DFT results

[harmonic transition-state theory on rev-vdW-DF2] decomposition of surface-bound SiH2I2 to surface-bound SiH2I and I on Si-terminated CoSi2(111) bearing an EtCp precoverage of 3.4 per nm², cell cross-section 1.49 nm^2 (remark: this method missed its lab check on clean surfaces' barriers; the layer rearranges into a higher form than its reference, and a lower one may exist; the layer has a lower arrangement that the search missed; a lower path may have been missed; no saddle, and the path may rise further): log10(k_rev/s⁻¹) at 300 °C, per site at unit coverages = -11.2
[harmonic transition-state theory on RPBE//rev-vdW-DF2] the reaction Ru(chd)(CO)2* → Ru(CO)2* + chd* on Ru(0001), chd: 1,3-cyclohexadiene (remark: a ligand is bound by another atom than usual; DFT didn't follow the whole path; the saddle is mainly another motion than the bond's breaking): log10(k_rev/s⁻¹) at 300 °C, per site at unit coverages = 5.0
[harmonic transition-state theory on rev-vdW-DF2] decomposition of Al(CH3)3* to Al(CH3)2* + CH3* on CH3-covered Al/Ni-terminated NiAl(110) at 7.5 CH3/nm², cell cross-section 0.94 nm^2 (remark: this method missed its lab check on clean surfaces' barriers; the layer rearranges into a higher form than its reference, and a lower one may exist; an adsorbed state may be short-lived; the layer rearranges into a lower form than its reference; the layer has a lower arrangement that the search missed; the barrier may be too high, as the path starts above the reactants' lowest state; the saddle has no imaginary mode on a rigid slab): log10(k_rev/s⁻¹) at 300 °C, per site at unit coverages = 3.7
[harmonic transition-state theory on r2SCAN+rVV10//rev-vdW-DF2] the reaction MoCp(CO)(NO)* → MoCp(CO)* + NO* on Mo(111) (remark: the same calculation in rev-vdW-DF2 missed its lab check on barriers; an adsorbate's ring lies on the surface, and has nearly left its metal; the saddle has no imaginary mode on a rigid slab): log10(k_rev/s⁻¹) at 300 °C, per site at unit coverages = 9.7
[harmonic transition-state theory on r2SCAN+rVV10//rev-vdW-DF2] reaction H2* → 2 H* on Al-terminated RuAl(100) precovered with 7.4 CH3 per nm², cell cross-section 1.07 nm^2 (remark: the same calculation in rev-vdW-DF2 missed its lab check on clean surfaces' barriers): log10(k_rev/s⁻¹) at 300 °C, per site at unit coverages = -3.8, log10(sr) at 300 °C, with sr the reactive sticking coefficient without blocking by the layer = -9.9
[harmonic transition-state theory on r2SCAN+rVV10//rev-vdW-DF2] elementary step *O2 → 2 *O on Ir(211) in the presence of 1.6 adsorbed EtCp per nm², cell cross-section 1.82 nm^2 (remark: the same calculation in rev-vdW-DF2 missed its lab check on clean surfaces' barriers; no saddle was found on the path; may be too fast, as any rise to the separated fragments isn't counted): log10(k_rev/s⁻¹) at 300 °C, per site at unit coverages = -11.7
[harmonic transition-state theory on RPBE//rev-vdW-DF2] decomposition of SiH3CH3* to SiH2CH3* + H* over Ni/Si-terminated NiSi(111) in the presence of preadsorbed atomic chlorine (6.9 atoms/nm²), cell cross-section 1.16 nm^2 (remark: the layer rearranges into a higher form than its reference, and a lower one may exist; the saddle has no imaginary mode on a rigid slab; the surface itself rearranges): log10(k_rev/s⁻¹) at 300 °C, per site at unit coverages = 8.7
[harmonic transition-state theory on rev-vdW-DF2] reaction Al(CH3CH(CH2)CH3)3* + CuI* → Al(CH3CH(CH2)CH3)3I* + Cu* on Al/Cu-terminated η2-CuAl(001) (axes b < c < a) (remark: this method missed its lab check on barriers; only an estimate, as no saddle converged): log10(k_rev/s⁻¹) at 300 °C, per site at unit coverages = 12.2
[harmonic transition-state theory on RPBE//rev-vdW-DF2] reaction CO* → C* + O* on Si/Ti-terminated C54-TiSi2(131) (axes a < b < c) (remark: the surface itself rearranges): log10(k_rev/s⁻¹) at 300 °C, per site at unit coverages = -4.1
[harmonic transition-state theory on rev-vdW-DF2] reaction SiH3CH3* → CH3* + SiH3* on Si-terminated tetragonal MoSi2(112) precovered with 6.5 CH3 per nm², cell cross-section 1.24 nm^2 (remark: this method missed its lab check on clean surfaces' barriers; the surface itself rearranges; the layer rearranges into a higher form than its reference, and a lower one may exist; the layer has a lower arrangement that the search missed; the barrier may be far too high, as the path may not begin at the reactant's lowest pose; counts from the reactant's rearranged layer; the top may be too high, as its layer is in a higher form than the reactant's; may include a further rebuilding of the surface): log10(k_rev/s⁻¹) at 300 °C, per site at unit coverages = -6.3
[harmonic transition-state theory on r2SCAN+rVV10//rev-vdW-DF2] elementary step H2O* + F* → HF* + OH* on Pt(111) (remark: the same calculation in rev-vdW-DF2 missed its lab check on barriers; a lower minimum than the products' lies just after the saddle; the saddle is mainly another motion than the bond's breaking): log10(k_rev/s⁻¹) at 300 °C, per site at unit coverages = 12.7
[harmonic transition-state theory on r2SCAN+rVV10//rev-vdW-DF2] the reaction HCOOH* → CHOH* + O* on Rh(211) precovered with 2.8 CH2CHCH2 per nm², 1.07 nm² cell (remark: the same calculation in rev-vdW-DF2 missed its lab check on clean surfaces' barriers; the layer rearranges into a higher form than its reference, and a lower one may exist; the barrier may be too high, as the path starts above the reactants' lowest state; the slab's lower magnetic state isn't used): log10(k_rev/s⁻¹) at 300 °C, per site at unit coverages = 5.2
[harmonic transition-state theory on optB88-vdW//rev-vdW-DF2] dissociation of adsorbed Mo(CO)5 into adsorbed Mo(CO)4 and CO on the Si-terminated Mo5Si3(110) surface (remark: the same calculation in rev-vdW-DF2 missed its lab check on barriers): log10(k_rev/s⁻¹) at 300 °C, per site at unit coverages = 2.0
[harmonic transition-state theory on RPBE//rev-vdW-DF2] SiH3CH3(ads) → SiH2CH3(ads) + H(ads) on NbSi2(10-12) (Si termination, I precoverage 5.2 nm⁻²), cell cross-section 1.53 nm^2 (remark: the layer rearranges into a higher form than its reference, and a lower one may exist; the surface itself rearranges): log10(k_rev/s⁻¹) at 300 °C, per site at unit coverages = 9.2
[harmonic transition-state theory on rev-vdW-DF2] the reaction Si3H8* → SiH3SiHSiH3* + H* on Si-terminated tetragonal WSi2(112) precovered with 9.6 Si per nm², 1.24 nm² cell (remark: this method missed its lab check on clean surfaces' barriers; the surface itself rearranges): log10(k_rev/s⁻¹) at 300 °C, per site at unit coverages = 2.2
[harmonic transition-state theory on rev-vdW-DF2] the reaction Si3H8* → SiH3SiH2SiH2* + H* on Si-terminated Mo3Si(110) precovered with 8.9 Cl per nm², 1.35 nm² cell (remark: this method missed its lab check on clean surfaces' barriers; the surface itself rearranges; the layer rearranges into a higher form than its reference, and a lower one may exist; an adsorbed state may be short-lived; the barrier may be too high, as the path starts above the reactants' lowest state; the saddle has no imaginary mode on a rigid slab; the barrier may be too low, as DFT didn't follow the whole path): log10(k_rev/s⁻¹) at 300 °C, per site at unit coverages = 1.2
[harmonic transition-state theory on optB88-vdW//rev-vdW-DF2] reaction Rh(Cp)* → Rh(cyclo[CCHCHCHCH])* + H* on Si-terminated MnP-type RhSi(011) (axes b < a < c) precovered with 15.2 Si per nm², cell cross-section 1.58 nm^2 (remark: the same calculation in rev-vdW-DF2 missed its lab check on clean surfaces' barriers; the surface itself rearranges; an adsorbed state may be short-lived): log10(k_rev/s⁻¹) at 300 °C, per site at unit coverages = -3.5
[harmonic transition-state theory on r2SCAN+rVV10//rev-vdW-DF2] reaction Ru(chd)(CO)* → Ru(chd)* + CO* on Ru/Si-terminated CsCl-type RuSi(110) precovered with 14.4 Si per nm², 0.97 nm² cell, chd: 1,3-cyclohexadiene (remark: the same calculation in rev-vdW-DF2 missed its lab check on clean surfaces' barriers; the surface itself rearranges; an adsorbed state may be short-lived; the saddle has no imaginary mode on a rigid slab): log10(k_rev/s⁻¹) at 300 °C, per site at unit coverages = 4.9
[harmonic transition-state theory on rev-vdW-DF2] reaction Ni(CH3N(CH3)CH2C(CH3)O)(dmap)* → Ni(dmap)* + CH3N(CH3)CH2C(CH3)O* on Al-terminated Ni2Al3(10-11), dmap: 1-dimethylamino-2-propoxide (remark: this method missed its lab check on barriers): log10(k_rev/s⁻¹) at 300 °C, per site at unit coverages = -3.8
[harmonic transition-state theory on optB88-vdW//rev-vdW-DF2] the reaction Si2H6* → 2 SiH3* on Ni-terminated δ-Ni2Si(100) (axes b < a < c) precovered with 2.9 CH2CHCH2 per nm², 1.05 nm² cell (remark: the same calculation in rev-vdW-DF2 missed its lab check on clean surfaces' barriers; the layer rearranges into a higher form than its reference, and a lower one may exist; only an estimate, as no saddle converged): log10(k_rev/s⁻¹) at 300 °C, per site at unit coverages = 1.8, log10(sr) at 300 °C, with sr the reactive sticking coefficient without blocking by the layer = 0.0